Simulation summary

## In₂Te₅ (C2/m), +1.5% uniaxial strain along [010]
r2SCAN+D3(BJ) results
lattice constant a: 13.60 Å
lattice constant b: 4.397 Å
lattice constant c: 9.901 Å
density: 5.886 g/cm³
mean distance to the nearest neighbour: 2.819 Å
shortest distance from Te to its first shell of neighbours: 2.742 Å